PBEsol run on MgRhGeH (P4/nmm) finished: atomic volume = 13.3 Å3/atom